{"compound": "amorphous InGaZnO4 quenched at 270 K/ps", "system": "Ga atom (bonded to 4 O at 1.82 to 1.91 Å), quenched structure 6, no defects", "method": "HSE06 on r2SCAN geometries", "remark": "such values missed their lab check; a learned potential made the glass", "gallium-71 quadrupolar coupling C_Q [MHz]": -25.9}